DFT results

cubic GaAs, Naᵢ diffusion, path: the lowest for long-range travel, charge +1
functional: HSE06
migration barrier: 0.99 eV

F/a-SiO₂ at 4.1 F atoms nm⁻², surface O atom (bonded to Si, and to Al of the adsorbate; 2.1 Å below the adsorbate-free surface's top heavy atom) beside reacted AlMe2Cl (split into CH3AlCl (on O) and CH3 (on Si)), θ = 0.69 nm⁻²
functional: r2SCAN+rVV10
remark: one small patch, and a learned potential made the glass; the surface is metastable, as it has a lower form; other products may be lower
bond length O-Si: 1.59 Å
bond length O-Al (to the adsorbate): 1.74 Å

the gas-phase addition MoO2Br2 + NH3 → Mo(NH2O)(OH)Br2
functional: ωB97X-D3(BJ)
Hirshfeld charge on the Mo in the first reactant: 0.83 e
H-N distance (reacting bond in the second reactant): 1.01 Å
H-N Mayer bond order (reacting bond in the second reactant): 1.00

C2H4 adsorbed on Ni-terminated δ-Ni2Si(100) (axes b < a < c)
functional: r2SCAN+rVV10//rev-vdW-DF2
remark: the same calculation in rev-vdW-DF2 missed its lab check on binding energies
harmonic free energy of adsorption at 10 Pa (200 °C): -0.35 eV
harmonic free energy of adsorption at 10 Pa (300 °C): -0.12 eV
harmonic free energy of adsorption at 10 Pa (400 °C): 0.11 eV

vacant O site near the boundary between non-crystalline SiO₂ and non-crystalline InGaZnO₄, 0.1 Å into the amorphous SiO2 from interface 2, total charge 0, reaction: the O vacancy + H2 → 2 H on its cations
functional: r²SCAN
remark: one path at one site in one model; only H's modes are counted; not checked against measurements
zero-point correction to the forward barrier (with hydrogen): -0.033 eV
zero-point correction to the forward barrier (with deuterium): -0.023 eV
zero-point correction to the reverse barrier (with hydrogen): -0.026 eV
zero-point correction to the reverse barrier (with deuterium): -0.018 eV
zero-point correction to the reaction energy (with hydrogen): -0.007 eV
zero-point correction to the reaction energy (with deuterium): -0.005 eV

F/a-Al₂O₃ at 7.2 F atoms nm⁻², C atom (bonded to 3 H and C) of intact adsorbed EtOH, θ = 0.90 nm⁻²
functional: r2SCAN ΔSCF on r2SCAN+rVV10 geometries
remark: not checked against measurements; one small patch, and a learned potential made the glass; the surface is metastable, as it has a lower form
core-level C 1s binding-energy shift (relative to C bonded to 3 H and C in gaseous EtOH): 0.85 eV
initial-state part of the C 1s shift (relative to C bonded to 3 H and C in gaseous EtOH): 1.69 eV
final-state (screening) part of the C 1s shift (relative to C bonded to 3 H and C in gaseous EtOH): -0.84 eV

near-interface C dangling bond with three Si back-bonds at SiO₂ on both polar faces of 4H-SiC, in model 4, 0.8 Å into the 4H-SiC from interface 2, the C face, (000-1), of 4H-SiC against SiO2, total charge 0, reaction: C• + H2 → C-H + H
functional: LC-ωPBE
remark: one path at one site in one model; the products have a lower arrangement; the same calculation in HSE06 missed its lab check
energy of the final state relative to the neutral dangling bond alone and H2 in the gas: 0.50 eV

bare molybdenum(110), reaction MoOF4 → MoF4* + O*, 1.12 nm² supercell
functional: r2SCAN+rVV10
Mo-O distance at the transition state (a bond that the reaction breaks): 2.59 Å
lower bound on the transition state's imaginary frequency: 88 cm-1

bare tungsten(110), reaction Hf(NMe2)4 → C8H23HfN4* + H* (by C-H scission; Hf(NMe2)4 = tetrakis(dimethylamido)hafnium) at a full inhibitor layer of diethyl sulfide (bound by Et2S → C2H5S* + C2H5*; 2.7 per nm²), less one molecule per cell,, 1.48 nm² periodic slab, gas held at 10 Pa
functional: transition-state theory on optB88-vdW//r2SCAN+rVV10
remark: not checked against measurements; an unconfirmed saddle; the inhibitors move aside, over an unknown barrier; with estimated vibrations
Arrhenius activation energy of the reaction from the adsorbed state (250 °C): 0.43 eV
log10 of the rate constant of the reaction from the adsorbed state in s⁻¹ (250 °C): 4.4
log10 of the reverse rate constant in s⁻¹ (250 °C): 5.5
log10 of the reaction probability per collision (250 °C): -5.1

clean m-HfO₂(1̄11), C atom (in C3H9Si; bonded to 3 H and Si; one of 3 alike) of reacted SiMe3(NHSiMe3) (split into C3H9Si (on O) and C3H10NSi (on Hf)), θ = 0.76 nm⁻²
functional: r2SCAN on r2SCAN+rVV10 geometries
remark: other products may be lower
Bader charge of C (ground state): -0.79 e
Bader charge of C (with the core hole, counting its charge): -1.42 e
adsorbate's gain of Bader electrons with the core hole (which overstates the charge transfer): 0.13
range of the initial-state C 1s shifts over the like atoms (highest less lowest): 0.22 eV

bare Ru(0001), reaction MoCl5 → MoCl4* + Cl* at a full inhibitor layer of (dimethylamino)trimethylsilane (bound by SiMe3(NMe2) → SiC5H14N* + ½ H2; 1.9 per nm²), 1.57 nm² cell, gas at 10 Pa
functional: transition-state theory on rev-vdW-DF2//r2SCAN+rVV10
remark: not checked against measurements; the inhibitors move aside, over an unknown barrier; with estimated vibrations
Arrhenius activation energy of the reaction from the adsorbed state (400 °C): 0.17 eV
log10 of the rate constant of the reaction from the adsorbed state in s⁻¹ (400 °C): 11.9
log10 of the reverse rate constant in s⁻¹ (400 °C): 10.0
log10 of the forward rate per site in s⁻¹, ignoring the reverse reaction (400 °C): 4.1

a-InGaZnO (In:Ga:Zn = 5:1:6), O atom (bonded to 2 In and 1 Zn; 3.96 Å from the defect) at interstitial H (charge -1; as a hydroxyl; nearest metals Zn at 2.3 Å, In at 2.6 Å, In at 2.8 Å, Zn at 2.9 Å and In at 2.9 Å)
functional: HSE06 on r2SCAN geometries
remark: such values missed their lab check; a learned potential made the glass; it may ionize in a larger cell; metals trap two of the electrons, and in HSE06 such forms are almost never as stable as charge +1
quadrupole coupling C_Q of ¹⁷O: 3.35 MHz